- Pt2Pd8MgInGe2 (space group #139), (001) plane strained biaxially by +3.6%, remaining dimensions unchanged: MS-B86bl theoretical bandgap energy 0.0 eV